Simulation summary

[PBE0-D3(BJ) on r²SCAN+rVV10 geometries] silicon-rich hydrogenated amorphous silicon nitride (SiN:H) with 13% H (modelled as Si52N56H16), one He atom, at one cell's bottleneck, in a ring of 4 Si and 4 N atoms, centred 1.87 Å from the nearest atom of the undisturbed glass, closest contact He to N 2.01 Å (remark: not checked against measurements; the glass is a bond-switching model): permeation barrier (highest point on the lowest-barrier path through the glass, relative to the free gas) = 1.95 eV, Ea for diffusion (highest transition state on the easiest route through the glass vs. the most stable site) = 2.00 eV